We ran LC-ωPBE-D3(BJ)/SMD//B3LYP-D4 on the aqueous cleavage of the Si-O bond of SiF-O at a corner of the cube Si8O12, whose other corners bear H (a cluster model of SiO2) by acid hydrolysis with H3O⁺ (3 further explicit waters, etchant at 1 mol/L, associative path) (remark: this method missed its lab check; probably too high, as the hydronium must stay beside the bond) and found that its G(reactant complex) − G(separated reactants) at 25 °C is 40.7 kJ mol⁻¹, its G(TS1) − G(separated reactants) for Si–O formation at 25 °C is 103.9 kJ mol⁻¹, its ΔG_IM relative to the sum of the isolated reactants (adduct intermediate, T = 25 °C) is 97.8 kJ mol⁻¹, its Gibbs free energy of TS2 (Si–O bond cleavage with 2 H transfers) relative to the separated reactants at 25 °C is 106.1 kJ mol⁻¹ and its Gibbs energy ΔG of the post-reactive complex relative to the reactants at infinite separation (25 °C) is 47.0 kJ mol⁻¹.
When C bound to the Pd vacancy in dipalladium silicide [P-62m, No. 189] (vacancy-trapped C, energetically preferred among inequivalent Pd sites, 2 Si and 2 Pd nearest neighbours, vacancy creation counted, relative to diamond, extracted Pd to the pure element) is calculated with RPBE on rescaled r²SCAN geometries (remark: not checked against measurements), the solution energy without ZPE correction is 3.62 eV.